Calculated properties

## lutetium scandium titanium oxide (LuScTi2O7) [C2]
r2SCAN meta-GGA results
calculated energy gap: 4.15 eV

## ordered Hg0.5Zn0.5Te [P-4m2]
HSE06 hybrid DFT results
calculated energy gap: 0.90 eV